First-principles data

Q: What does r2SCAN give for H_i close to the Si(110)–SiO₂ boundary (0.2 Å into the Si from interface 1, bonded to 1 Si at charge +1, bonded to 1 Si at charge -1) (remark: one site in one model; its depth differs with its charge; the same calculation in HSE06 missed its lab check)?
A: The E_t − E_v (+1/-1), Si is 0.72 eV.

Task: estimate the HISS result for the O interstitial near the interfaces of a HfO₂/SiO₂/Si(001) gate stack (1.1 Å into the amorphous SiO2 from interface 1, the upper (001) face of Si against SiO2, bonded to 2 Si at charge 0, bonded to 2 Si at charge -2) (remark: one site in one model; the defect moves or rebonds away from this site; not converged with the cell's size; its depth differs with its charge; the same calculation in HSE06 missed its lab check).
Answer: E_t − E_v (0/-2), Si 1.25 eV